| Compound | Space group | System | Functional | Calculated bandgap energy [eV] |
|---|---|---|---|---|
| zirconium gallium boride Zr4GaB | P4/mcc, tetragonal | at a pressure of 5 GPa | PBEsol | 0.0 |